Relaxed structures from a DFT study of these cases:
- interstitial B in MoN (Pnma)
- a neutral Mo vacancy in MoN (Pnma)
- B trapped at a vacancy of Mo in MoN (Pnma)
- a neutral N vacancy in MoN (Pnma)
- B trapped at a vacancy of N in MoN (Pnma)
- B migration by the interstitial mechanism in MoN (Pnma); at rest B takes a site of N and pushes that atom out

They can include metastable forms, forms that only their symmetry keeps from distorting, and reference structures, such as a clean host or a free molecule. Many lattices were held, and may come from another functional. Learned potentials proposed many of the starting structures, and made any amorphous part.

A supercell (1 B, 48 Mo and 48 N atoms), relaxed in r2SCAN:
97
Lattice="-5.6243 -8.5706 0 -5.6243 8.5706 0 -5.6243 0 -10.0441" pbc="T T T"
N -12.594 -3.541 -9.659
N -12.529 4.982 -9.659
N -12.542 -0.715 -9.613
N -6.988 -0.717 -9.645
N -12.602 2.159 -9.614
N -6.92 2.158 -9.648
Mo -8.428 -4.944 -8.889
Mo -8.433 -2.22 -8.94
Mo -14.059 -2.075 -8.881
Mo -14.063 0.672 -8.924
Mo -8.43 0.781 -8.931
Mo -8.428 3.542 -8.94
Mo -11.26 -4.918 -8.732
Mo -11.225 -2.177 -8.67
Mo -5.625 0.676 -8.65
Mo -11.242 0.772 -8.674
Mo -11.219 3.521 -8.666
Mo -11.267 6.467 -8.728
N -9.784 -6.388 -7.99
N -9.746 -0.69 -7.993
N -9.747 5.023 -7.981
N -9.752 -3.585 -7.921
N -9.736 2.122 -7.913
N -9.777 7.834 -7.911
N -12.653 -2.184 -7.163
N -7.151 0.719 -7.208
N -12.658 3.599 -7.173
N -7.174 -2.186 -7.149
N -12.747 0.705 -7.131
N -7.171 3.588 -7.148
Mo -5.707 -0.928 -6.458
Mo -5.683 2.317 -6.488
Mo -11.255 -3.627 -6.403
Mo -11.228 -0.662 -6.438
Mo -11.24 2.072 -6.406
Mo -11.243 5.021 -6.433
Mo -8.348 -6.302 -6.16
Mo -8.445 -3.642 -6.186
Mo -13.983 -0.851 -6.188
Mo -8.444 5.046 -6.157
Mo -8.453 -0.662 -6.124
Mo -8.441 2.07 -6.143
N -9.918 -2.168 -5.469
B -3.956 0.726 -5.454
N -9.921 3.564 -5.468
N -9.935 -5.016 -5.397
N -9.925 0.714 -5.393
N -5.306 0.697 -5.423
N -9.941 6.438 -5.4
N -6.921 -3.585 -4.665
N -6.949 -6.443 -4.575
N -12.52 -0.716 -4.635
N -6.988 2.22 -4.579
N -6.959 5.007 -4.602
N -7.058 -0.776 -4.508
Mo -8.43 -4.944 -3.875
Mo -8.447 -2.232 -3.932
Mo -8.431 0.783 -3.88
Mo -8.453 3.537 -3.923
Mo -8.425 6.481 -3.884
Mo -2.718 0.62 -3.777
Mo -5.616 -4.951 -3.633
Mo -5.627 -2.187 -3.636
Mo -11.234 -2.134 -3.633
Mo -11.217 0.69 -3.615
Mo -5.626 3.567 -3.637
Mo -5.679 0.735 -3.478
N -9.772 -3.582 -2.904
N -4.113 -3.559 -2.92
N -9.723 -0.731 -2.93
N -4.181 -0.706 -2.913
N -4.129 2.13 -2.913
N -9.773 2.161 -2.912
N -7.121 -4.988 -2.092
N -7.133 -2.173 -2.117
N -7.131 3.568 -2.12
N -7.124 6.444 -2.095
N -7.024 -7.861 -2.014
N -7.139 0.725 -2.018
Mo -5.618 -6.393 -1.391
Mo -5.63 -3.569 -1.38
Mo -5.642 -0.766 -1.36
Mo -11.234 -0.749 -1.383
Mo -5.639 2.196 -1.351
Mo -5.635 5.003 -1.395
Mo -2.813 2.078 -1.162
Mo -8.45 -3.531 -1.112
Mo -8.435 -0.779 -1.111
Mo -2.822 -0.629 -1.139
Mo -8.449 2.203 -1.091
Mo -8.436 4.952 -1.149
N -4.313 -4.967 -0.387
N -9.939 -2.133 -0.385
N -4.277 -2.145 -0.438
N -9.904 0.699 -0.435
N -4.347 0.737 -0.414
N -4.283 3.549 -0.436

A supercell (1 B, 48 Mo and 48 N atoms), relaxed in r2SCAN:
97
Lattice="-5.6243 -8.5706 0 -5.6243 8.5706 0 -5.6243 0 -10.0441" pbc="T T T"
N -12.496 -0.736 -9.659
N -12.57 2.175 -9.654
N -12.6 -3.547 -9.624
N -7.013 -0.707 -9.635
N -6.937 2.144 -9.648
N -12.537 4.991 -9.632
Mo -13.97 0.663 -9.017
Mo -8.404 -4.932 -8.912
Mo -8.437 -2.193 -8.937
Mo -14.034 -2.083 -8.908
Mo -8.457 0.772 -8.916
Mo -8.439 3.537 -8.937
Mo -11.267 -4.942 -8.685
Mo -5.718 0.682 -8.728
Mo -11.233 0.776 -8.672
Mo -11.263 6.473 -8.681
Mo -11.218 -2.191 -8.639
Mo -11.216 3.539 -8.638
N -9.763 -0.689 -7.978
N -9.759 5.045 -7.968
N -9.694 -6.485 -7.903
N -9.74 -3.612 -7.905
N -9.744 2.129 -7.913
N -9.706 7.915 -7.881
B -9.83 -7.829 -7.117
N -7.187 -2.164 -7.131
N -12.686 -2.148 -7.116
N -12.742 0.713 -7.125
N -7.15 0.719 -7.143
N -12.682 3.579 -7.114
N -7.191 3.596 -7.133
Mo -11.256 -3.633 -6.405
Mo -5.719 -0.853 -6.374
Mo -11.242 -0.654 -6.435
Mo -11.239 2.075 -6.402
Mo -5.733 2.285 -6.378
Mo -11.257 5.065 -6.436
Mo -8.462 -0.66 -6.155
Mo -8.444 5.057 -6.161
Mo -8.361 -6.321 -6.117
Mo -8.452 -3.63 -6.122
Mo -14.001 -0.817 -6.101
Mo -8.473 2.092 -6.123
N -4.323 0.723 -5.563
N -9.933 -2.144 -5.465
N -9.937 3.595 -5.466
N -9.935 -5.036 -5.392
N -9.94 0.689 -5.386
N -9.941 6.422 -5.4
N -6.885 -6.431 -4.591
N -6.963 -3.577 -4.61
N -12.564 -0.726 -4.599
N -6.929 -0.738 -4.612
N -6.986 2.144 -4.605
N -6.916 4.989 -4.616
Mo -8.425 -5.06 -3.864
Mo -8.441 -2.109 -3.92
Mo -8.439 0.642 -3.879
Mo -2.795 0.757 -3.908
Mo -8.443 3.627 -3.922
Mo -8.426 6.36 -3.875
Mo -5.616 -4.949 -3.612
Mo -5.621 -2.199 -3.648
Mo -11.24 -2.113 -3.615
Mo -11.237 0.649 -3.624
Mo -5.638 0.756 -3.624
Mo -5.623 3.511 -3.65
N -4.136 -0.717 -2.974
N -9.759 -3.592 -2.942
N -4.116 -3.571 -2.873
N -9.745 -0.732 -2.877
N -9.761 2.133 -2.95
N -4.122 2.127 -2.901
N -7.146 -7.859 -2.138
N -7.115 -5.002 -2.066
N -7.134 -2.152 -2.142
N -7.088 0.71 -2.079
N -7.135 3.578 -2.142
N -7.118 6.427 -2.073
Mo -5.624 -6.473 -1.389
Mo -5.637 -3.528 -1.37
Mo -5.622 -0.764 -1.417
Mo -11.259 -0.668 -1.36
Mo -5.635 2.196 -1.394
Mo -5.628 4.96 -1.395
Mo -8.453 -3.519 -1.109
Mo -8.43 -0.782 -1.148
Mo -2.839 -0.663 -1.126
Mo -2.821 2.088 -1.142
Mo -8.445 2.202 -1.12
Mo -8.438 4.947 -1.133
N -4.338 -4.99 -0.389
N -4.287 -2.164 -0.416
N -9.964 -2.117 -0.39
N -9.886 0.7 -0.424
N -4.35 0.736 -0.421
N -4.287 3.556 -0.419

A supercell (1 B, 48 Mo and 48 N atoms), relaxed in r2SCAN:
97
Lattice="-5.6243 -8.5706 0 -5.6243 8.5706 0 -5.6243 0 -10.0441" pbc="T T T"
N -12.575 -3.532 -9.665
N -6.984 -0.768 -9.655
N -12.58 4.983 -9.671
N -12.559 -0.738 -9.636
N -12.572 2.142 -9.592
N -6.985 2.167 -9.637
Mo -8.447 -5.031 -8.877
Mo -8.449 -2.163 -8.924
Mo -14.062 -2.138 -8.851
Mo -14.066 0.728 -8.929
Mo -8.433 0.684 -8.94
Mo -8.445 3.631 -8.929
Mo -11.265 -5.013 -8.709
Mo -11.226 -2.107 -8.67
Mo -11.244 0.662 -8.675
Mo -5.647 0.708 -8.682
Mo -11.23 3.607 -8.66
Mo -11.27 6.375 -8.711
N -9.771 -3.582 -7.974
N -9.757 2.127 -7.971
N -9.806 7.834 -7.96
B -9.808 -6.456 -7.913
N -9.741 -0.699 -7.929
N -9.763 5.024 -7.932
N -12.751 0.709 -7.168
N -7.111 0.726 -7.152
N -7.174 3.596 -7.153
N -12.629 -2.189 -7.141
N -7.188 -2.166 -7.148
N -12.652 3.61 -7.143
Mo -5.714 -0.843 -6.464
Mo -11.244 -3.63 -6.43
Mo -11.256 -0.634 -6.394
Mo -11.241 2.066 -6.415
Mo -5.71 2.291 -6.403
Mo -11.258 5.079 -6.413
Mo -8.388 -6.239 -6.292
Mo -14.009 -0.913 -6.311
Mo -8.445 -3.612 -6.156
Mo -8.445 5.045 -6.188
Mo -8.462 -0.652 -6.148
Mo -8.459 2.091 -6.122
N -9.928 -2.134 -5.465
N -9.933 3.588 -5.467
N -9.94 -5.038 -5.38
N -9.939 0.708 -5.388
N -4.916 0.699 -5.39
N -3.57 0.689 -5.389
N -9.943 6.461 -5.411
N -6.931 4.994 -4.664
N -6.908 -6.437 -4.607
N -6.971 -3.577 -4.596
N -12.595 -0.707 -4.58
N -6.967 -0.742 -4.624
N -7.046 2.151 -4.509
Mo -8.431 -5.059 -3.858
Mo -8.45 -2.093 -3.919
Mo -8.453 0.64 -3.877
Mo -8.451 3.649 -3.925
Mo -8.435 6.373 -3.899
Mo -11.254 -2.195 -3.654
Mo -5.621 -5.02 -3.64
Mo -5.627 -2.117 -3.633
Mo -11.228 0.744 -3.618
Mo -2.714 0.828 -3.598
Mo -5.629 3.617 -3.618
Mo -5.714 0.675 -3.526
N -4.137 -0.687 -2.959
N -9.741 -3.575 -2.93
N -4.159 -3.562 -2.918
N -9.786 -0.749 -2.907
N -4.225 2.13 -2.926
N -9.73 2.165 -2.929
N -7.117 -5.014 -2.091
N -7.115 -2.134 -2.116
N -7.12 3.603 -2.098
N -7.131 6.424 -2.124
N -6.976 -7.852 -1.97
N -7.19 0.695 -2.027
Mo -5.597 -6.361 -1.369
Mo -5.637 -3.602 -1.393
Mo -11.235 -0.779 -1.376
Mo -5.639 -0.697 -1.353
Mo -5.66 2.13 -1.36
Mo -5.632 5.037 -1.38
Mo -8.444 -3.558 -1.159
Mo -2.816 -0.638 -1.203
Mo -2.824 2.077 -1.156
Mo -8.447 -0.8 -1.103
Mo -8.445 2.205 -1.107
Mo -8.449 5.014 -1.143
N -4.295 -4.965 -0.383
N -9.926 -2.184 -0.368
N -4.304 -2.11 -0.448
N -9.903 0.709 -0.449
N -4.329 0.707 -0.41
N -4.305 3.56 -0.444

A supercell (1 B, 48 Mo and 48 N atoms), relaxed in r2SCAN:
97
Lattice="-5.6243 -8.5706 0 -5.6243 8.5706 0 -5.6243 0 -10.0441" pbc="T T T"
N -12.532 4.975 -9.664
N -12.581 -3.557 -9.636
N -12.566 -0.712 -9.64
N -6.962 -0.726 -9.633
N -12.623 2.131 -9.632
N -6.903 2.149 -9.647
Mo -11.159 0.746 -9.143
Mo -8.425 -4.956 -8.943
Mo -8.421 -2.225 -8.909
Mo -14.054 -2.095 -8.937
Mo -14.129 0.644 -8.932
Mo -8.426 0.777 -8.899
Mo -8.409 3.523 -8.914
Mo -11.234 -2.178 -8.665
Mo -5.636 0.675 -8.673
Mo -11.234 3.552 -8.66
Mo -11.248 6.432 -8.654
Mo -11.24 -4.954 -8.65
N -9.795 -6.433 -7.986
N -9.702 -0.777 -8.021
N -9.731 2.202 -7.96
N -9.743 5 -7.963
N -9.728 -3.584 -7.904
N -9.783 7.84 -7.928
N -11.595 0.693 -7.271
N -7.132 0.719 -7.155
N -12.758 -2.136 -7.139
N -7.12 -2.148 -7.099
B -12.942 0.731 -7.092
N -12.762 3.591 -7.131
N -7.118 3.576 -7.098
Mo -11.26 -3.554 -6.396
Mo -5.657 -0.685 -6.421
Mo -5.646 2.117 -6.434
Mo -11.253 4.987 -6.416
Mo -11.221 -0.934 -6.225
Mo -8.452 -0.637 -6.165
Mo -8.441 2.068 -6.156
Mo -11.226 2.358 -6.247
Mo -8.503 -6.412 -6.105
Mo -8.438 -3.62 -6.115
Mo -14.129 -0.733 -6.105
Mo -8.446 5.069 -6.134
N -9.991 -4.965 -5.421
N -9.855 -2.186 -5.414
N -9.927 0.722 -5.353
N -4.323 0.71 -5.425
N -9.857 3.608 -5.426
N -9.987 6.412 -5.418
N -6.992 -6.42 -4.597
N -6.935 -3.585 -4.592
N -12.601 -0.721 -4.569
N -6.941 -0.7 -4.633
N -6.931 2.139 -4.6
N -6.955 5.025 -4.627
Mo -8.447 -4.977 -3.873
Mo -8.413 -2.135 -3.894
Mo -8.417 0.701 -3.886
Mo -2.825 0.723 -3.891
Mo -8.419 3.602 -3.895
Mo -8.449 6.389 -3.863
Mo -5.615 -5.062 -3.657
Mo -5.632 -2.123 -3.673
Mo -5.631 3.649 -3.674
Mo -11.239 -2.158 -3.649
Mo -5.608 0.677 -3.613
Mo -11.242 0.756 -3.639
N -9.733 -3.565 -2.899
N -4.151 -3.575 -2.911
N -4.125 -0.756 -2.918
N -9.766 -0.695 -2.938
N -9.726 2.131 -2.926
N -4.164 2.191 -2.937
N -7.144 -7.844 -2.096
N -7.072 -4.978 -2.122
N -7.138 -2.108 -2.095
N -7.1 0.707 -2.095
N -7.136 3.557 -2.103
N -7.075 6.393 -2.118
Mo -5.629 -6.457 -1.4
Mo -5.631 -3.491 -1.392
Mo -11.261 -0.685 -1.417
Mo -5.62 -0.739 -1.354
Mo -5.632 2.166 -1.39
Mo -5.622 4.926 -1.373
Mo -8.448 -0.665 -1.157
Mo -8.437 -3.611 -1.113
Mo -2.79 -0.799 -1.122
Mo -8.46 2.101 -1.135
Mo -2.787 2.228 -1.142
Mo -8.436 5.043 -1.142
N -4.141 0.722 -0.578
N -4.303 -4.978 -0.438
N -4.297 -2.164 -0.382
N -9.924 -2.136 -0.439
N -9.98 0.706 -0.43
N -4.297 3.565 -0.384

A supercell (1 B, 48 Mo and 48 N atoms), relaxed in r2SCAN:
97
Lattice="-5.6243 -8.5706 0 -5.6243 8.5706 0 -5.6243 0 -10.0441" pbc="T T T"
N -12.568 -3.56 -9.671
N -12.567 -0.709 -9.652
N -6.926 -0.719 -9.661
N -12.534 2.171 -9.727
N -6.941 2.127 -9.601
N -12.558 5.008 -9.605
Mo -14.014 0.812 -9.232
Mo -8.435 -5.025 -8.928
Mo -14.036 -2.199 -8.918
Mo -8.433 -2.095 -8.93
Mo -8.415 0.655 -8.914
Mo -8.427 3.624 -8.921
Mo -11.237 -2.203 -8.665
Mo -5.595 0.652 -8.677
Mo -11.198 0.771 -8.666
Mo -11.229 3.52 -8.682
Mo -11.253 6.447 -8.651
Mo -11.255 -4.929 -8.64
N -9.819 -6.395 -8.026
N -9.727 -3.561 -7.938
N -9.787 -0.717 -7.945
N -15.139 -0.588 -7.856
N -9.704 2.145 -7.943
N -9.778 5.001 -7.936
B -14.143 0.498 -7.275
N -12.689 0.677 -7.187
N -7.112 0.684 -7.154
N -12.762 3.55 -7.165
N -12.762 -2.164 -7.12
N -7.103 -2.123 -7.104
N -7.095 3.586 -7.096
Mo -11.247 -3.508 -6.395
Mo -11.245 -0.789 -6.424
Mo -5.623 -0.648 -6.391
Mo -5.634 2.07 -6.427
Mo -11.247 2.197 -6.414
Mo -11.27 4.928 -6.427
Mo -8.446 -0.688 -6.156
Mo -8.455 4.991 -6.155
Mo -8.473 -6.32 -6.139
Mo -8.443 -3.583 -6.145
Mo -8.434 2.11 -6.133
Mo -8.456 7.643 -5.895
N -9.956 0.712 -5.453
N -9.949 -4.992 -5.439
N -9.908 -2.146 -5.413
N -9.927 3.549 -5.426
N -9.996 6.374 -5.393
N -4.353 0.689 -5.324
N -6.94 -6.415 -4.661
N -6.925 -0.706 -4.653
N -6.959 -3.592 -4.586
N -6.942 2.118 -4.579
N -6.933 4.992 -4.638
N -12.552 -0.772 -4.526
Mo -8.451 -5.063 -3.858
Mo -8.422 -2.1 -3.921
Mo -8.442 0.653 -3.902
Mo -2.804 0.761 -3.87
Mo -8.431 3.589 -3.909
Mo -5.638 -5.053 -3.66
Mo -8.442 6.286 -3.748
Mo -11.241 -2.22 -3.639
Mo -5.62 -2.113 -3.614
Mo -5.627 0.65 -3.627
Mo -11.248 0.753 -3.627
Mo -5.606 3.626 -3.629
N -9.716 -3.566 -2.913
N -4.176 -3.619 -2.897
N -9.792 -0.74 -2.946
N -4.104 -0.718 -2.9
N -4.151 2.111 -2.909
N -9.751 2.15 -2.948
N -7.078 -7.841 -2.085
N -7.167 -5.011 -2.102
N -7.096 -2.128 -2.11
N -7.171 0.711 -2.11
N -7.081 3.605 -2.116
N -7.138 6.408 -2.074
Mo -5.64 -6.359 -1.388
Mo -5.653 -3.631 -1.4
Mo -11.257 -0.771 -1.409
Mo -5.636 -0.656 -1.379
Mo -5.634 2.098 -1.417
Mo -5.618 5.053 -1.354
Mo -8.456 -0.807 -1.186
Mo -8.459 2.3 -1.239
Mo -8.447 -3.511 -1.129
Mo -2.817 -0.658 -1.133
Mo -2.813 2.086 -1.102
Mo -8.443 4.981 -1.108
N -9.955 0.727 -0.511
N -4.34 -4.971 -0.384
N -9.945 -2.132 -0.363
N -4.309 -2.131 -0.437
N -4.32 0.717 -0.39
N -4.282 3.574 -0.436

A supercell (1 B, 47 Mo and 48 N atoms), relaxed in r2SCAN:
96
Lattice="-5.6243 -8.5706 0 -5.6243 8.5706 0 -5.6243 0 -10.0441" pbc="T T T"
N -7.312 -0.715 -9.84
N -6.937 2.145 -9.663
N -12.561 4.997 -9.663
N -12.56 -3.583 -9.609
N -12.52 -0.714 -9.645
N -12.56 2.153 -9.609
Mo -8.43 -4.962 -8.912
Mo -8.458 -2.274 -8.879
Mo -14.024 -2.1 -8.936
Mo -14.024 0.671 -8.936
Mo -8.457 0.845 -8.879
Mo -8.43 3.534 -8.912
Mo -11.231 -2.107 -8.655
Mo -11.232 0.678 -8.656
Mo -5.611 0.72 -8.718
Mo -11.235 6.421 -8.718
Mo -11.245 -5.05 -8.648
Mo -11.245 3.621 -8.647
N -9.741 -6.467 -7.966
N -9.741 5.038 -7.966
N -9.751 7.856 -7.968
N -9.818 -3.599 -7.934
N -9.722 -0.714 -7.944
N -9.818 2.169 -7.934
N -12.739 -2.13 -7.115
N -7.093 -2.134 -7.15
N -12.741 0.701 -7.116
N -7.092 0.705 -7.149
N -12.757 3.591 -7.121
N -7.134 3.55 -7.122
Mo -5.627 -0.716 -6.454
Mo -11.265 -3.594 -6.406
Mo -11.256 -0.713 -6.414
Mo -11.265 2.162 -6.406
Mo -5.625 2.154 -6.422
Mo -11.25 4.991 -6.422
Mo -8.44 -3.523 -6.2
Mo -14.079 -0.715 -6.163
Mo -8.44 2.092 -6.201
Mo -8.434 -6.454 -6.118
Mo -8.444 -0.714 -6.138
Mo -8.434 5.026 -6.118
N -9.925 -4.993 -5.438
N -9.946 -2.143 -5.424
N -9.946 0.715 -5.422
N -4.311 0.72 -5.445
N -9.925 3.564 -5.439
N -9.935 6.422 -5.443
N -6.928 -3.583 -4.666
N -12.553 -0.714 -4.652
N -6.928 2.154 -4.666
N -6.933 -0.715 -4.594
N -6.973 -6.448 -4.543
N -6.973 5.019 -4.543
Mo -8.437 -4.955 -3.907
Mo -8.42 -2.202 -3.913
Mo -2.824 0.636 -3.898
Mo -8.419 0.773 -3.912
Mo -8.438 3.526 -3.907
Mo -8.448 6.506 -3.898
Mo -5.618 -4.952 -3.636
Mo -5.617 -2.205 -3.627
Mo -11.24 -2.075 -3.636
Mo -11.24 0.647 -3.636
Mo -5.617 0.776 -3.627
Mo -5.618 3.524 -3.636
N -4.216 -0.715 -2.989
N -9.776 -3.564 -2.918
N -4.101 -3.576 -2.923
N -9.686 -0.714 -2.93
N -9.776 2.135 -2.918
N -4.101 2.148 -2.923
N -7.094 -5.019 -2.115
N -7.093 -2.157 -2.09
N -7.093 0.728 -2.09
N -7.094 3.59 -2.114
N -1.657 0.556 -2.024
N -7.281 6.587 -2.024
Mo -5.638 -6.496 -1.401
Mo -5.618 -3.533 -1.385
Mo -5.494 -0.714 -1.376
Mo -5.618 2.103 -1.385
Mo -5.638 5.068 -1.401
Mo -11.047 -0.715 -1.322
B -1.919 -0.715 -1.269
Mo -8.318 -0.715 -1.152
Mo -8.428 -3.632 -1.11
Mo -8.428 2.203 -1.11
Mo -2.843 2.192 -1.12
Mo -8.467 4.949 -1.12
N -4.335 -5.015 -0.413
N -9.852 -2.157 -0.424
N -4.3 -2.173 -0.379
N -9.852 0.728 -0.425
N -4.299 0.743 -0.379
N -4.336 3.586 -0.413

A supercell (1 B, 47 Mo and 48 N atoms), relaxed in r2SCAN:
96
Lattice="-5.6243 -8.5706 0 -5.6243 8.5706 0 -5.6243 0 -10.0441" pbc="T T T"
N -12.609 -0.717 -9.661
N -6.924 2.155 -9.667
N -12.547 4.986 -9.664
N -12.563 -3.576 -9.615
N -6.93 -0.72 -9.58
N -12.562 2.136 -9.616
Mo -8.417 -4.951 -8.906
Mo -8.395 -2.233 -8.868
Mo -14.063 -2.119 -8.943
Mo -14.068 0.686 -8.943
Mo -8.389 0.798 -8.867
Mo -8.422 3.515 -8.909
Mo -11.225 -5.063 -8.664
Mo -11.243 -2.063 -8.671
Mo -11.239 0.627 -8.696
Mo -11.243 6.39 -8.657
Mo -5.624 0.744 -8.637
Mo -11.231 3.62 -8.639
N -9.801 -3.561 -7.973
N -9.792 2.123 -7.966
N -9.711 -6.428 -7.935
N -9.706 -0.716 -7.938
N -9.709 4.991 -7.938
N -9.772 7.854 -7.949
N -12.739 0.702 -7.179
N -7.115 3.551 -7.155
N -12.715 -2.123 -7.109
N -7.098 -2.132 -7.137
N -7.084 0.726 -7.074
N -12.733 3.601 -7.094
Mo -11.254 -3.616 -6.444
Mo -11.237 -0.658 -6.414
Mo -5.615 -0.749 -6.414
Mo -11.252 2.105 -6.445
Mo -5.611 2.193 -6.386
Mo -11.232 5.055 -6.385
Mo -8.433 -3.465 -6.199
Mo -8.432 2.173 -6.193
Mo -8.438 -6.482 -6.118
Mo -8.445 -0.757 -6.129
Mo -14.05 -0.649 -6.14
Mo -8.436 4.944 -6.122
N -9.909 0.73 -5.45
N -9.889 -4.97 -5.439
N -9.969 -2.145 -5.447
N -4.316 0.698 -5.397
N -9.954 3.55 -5.437
N -9.88 6.451 -5.407
N -6.96 -6.448 -4.614
N -6.918 -3.541 -4.631
N -12.523 -0.697 -4.604
N -6.975 -0.73 -4.593
N -6.906 2.144 -4.624
N -6.961 4.984 -4.614
Mo -8.419 -4.95 -3.913
Mo -8.441 -2.201 -3.903
Mo -8.429 0.773 -3.926
Mo -8.429 3.511 -3.886
Mo -8.395 6.47 -3.873
Mo -2.778 0.667 -3.844
Mo -5.619 -5.031 -3.654
Mo -11.235 -2.192 -3.624
Mo -5.61 -2.116 -3.628
Mo -5.615 0.681 -3.629
Mo -11.23 0.757 -3.617
Mo -5.61 3.602 -3.648
N -4.135 -3.59 -2.955
N -4.133 2.151 -2.952
N -9.739 -3.592 -2.888
N -9.794 -0.719 -2.943
N -9.742 2.162 -2.889
N -4 -0.719 -2.704
N -7.086 -7.819 -2.093
N -7.101 -4.973 -2.116
N -7.18 -2.155 -2.117
N -7.187 0.724 -2.114
N -7.096 3.543 -2.117
N -7.087 6.381 -2.089
Mo -5.633 -6.398 -1.394
Mo -5.627 -3.565 -1.413
Mo -11.408 -0.719 -1.415
Mo -5.845 -0.712 -1.408
Mo -5.629 2.132 -1.412
Mo -5.631 4.972 -1.391
B -3.751 -0.721 -1.224
Mo -8.455 -3.635 -1.103
Mo -8.57 -0.715 -1.099
Mo -8.454 2.205 -1.104
Mo -2.792 2.172 -1.144
Mo -8.412 4.967 -1.145
N -4.082 -1.991 -0.508
N -4.068 0.552 -0.507
N -4.309 -4.955 -0.384
N -9.95 -2.164 -0.412
N -9.961 0.729 -0.414
N -4.319 3.518 -0.381

A supercell (1 B, 48 Mo and 47 N atoms), relaxed in r2SCAN:
96
Lattice="-5.6243 -8.5706 0 -5.6243 8.5706 0 -5.6243 0 -10.0441" pbc="T T T"
N -12.566 -3.567 -9.632
N -12.555 -0.717 -9.65
N -6.924 -0.715 -9.648
N -12.566 2.146 -9.631
N -6.949 2.136 -9.633
N -12.573 4.993 -9.633
Mo -8.425 -5.006 -8.886
Mo -14.045 -2.144 -8.925
Mo -8.423 -2.134 -8.932
Mo -14.047 0.711 -8.932
Mo -8.421 0.7 -8.925
Mo -8.429 3.576 -8.937
Mo -11.241 -5.012 -8.697
Mo -11.239 0.696 -8.668
Mo -11.239 6.428 -8.668
Mo -11.227 -2.13 -8.643
Mo -5.603 0.713 -8.643
Mo -11.237 3.577 -8.646
N -9.748 2.127 -7.954
N -9.743 -6.416 -7.927
N -9.748 -3.586 -7.934
N -9.742 -0.704 -7.936
N -9.744 5.012 -7.945
N -9.746 7.843 -7.945
N -12.723 -2.141 -7.12
N -7.141 -2.143 -7.139
N -12.765 0.713 -7.139
N -7.098 0.713 -7.119
N -12.677 3.572 -7.066
N -7.163 3.571 -7.116
Mo -11.259 -3.614 -6.422
Mo -5.629 -0.761 -6.421
Mo -11.254 -0.669 -6.416
Mo -11.249 2.092 -6.428
Mo -5.635 2.185 -6.418
Mo -11.25 5.05 -6.424
Mo -8.439 -6.412 -6.144
Mo -8.441 -3.587 -6.143
Mo -14.066 -0.725 -6.14
Mo -8.44 -0.703 -6.14
Mo -8.441 2.122 -6.136
Mo -8.44 5.02 -6.136
N -9.933 -2.147 -5.46
N -4.309 0.72 -5.46
N -9.932 3.572 -5.461
N -9.932 -5.001 -5.416
N -9.927 0.708 -5.416
N -9.927 6.433 -5.416
N -6.926 -6.437 -4.612
N -6.929 -3.563 -4.611
N -12.56 -0.714 -4.627
N -6.932 -0.716 -4.628
N -6.934 2.15 -4.609
N -6.931 4.991 -4.61
Mo -8.414 -5.002 -3.905
Mo -8.425 -2.145 -3.915
Mo -8.424 0.721 -3.9
Mo -2.801 0.719 -3.915
Mo -8.425 3.572 -3.914
Mo -8.424 6.416 -3.899
Mo -5.609 -5 -3.63
Mo -11.233 -2.13 -3.643
Mo -5.613 -2.111 -3.641
Mo -11.237 0.68 -3.641
Mo -5.609 0.702 -3.643
Mo -5.606 3.569 -3.625
N -9.745 -3.568 -2.93
N -4.136 -3.558 -2.941
N -9.736 -0.721 -2.928
N -4.111 -0.708 -2.929
N -9.76 2.128 -2.942
N -4.121 2.139 -2.929
N -7.128 -7.871 -2.121
N -7.111 -5 -2.079
N -7.128 -2.129 -2.121
N -7.104 0.696 -2.121
N -7.124 3.57 -2.099
N -7.103 6.445 -2.121
Mo -5.622 -6.41 -1.402
Mo -5.622 -3.591 -1.402
Mo -11.253 -0.723 -1.405
Mo -5.629 -0.705 -1.406
Mo -5.629 2.142 -1.404
Mo -5.629 4.998 -1.405
Mo -8.44 -3.528 -1.114
Mo -8.445 -0.746 -1.128
Mo -2.819 -0.685 -1.131
Mo -8.438 2.122 -1.123
Mo -2.817 2.098 -1.112
Mo -8.439 5.019 -1.123
B -4.274 -5.001 -0.418
N -9.942 -2.142 -0.406
N -4.3 -2.117 -0.432
N -9.924 0.691 -0.432
N -4.317 0.707 -0.406
N -4.293 3.572 -0.433
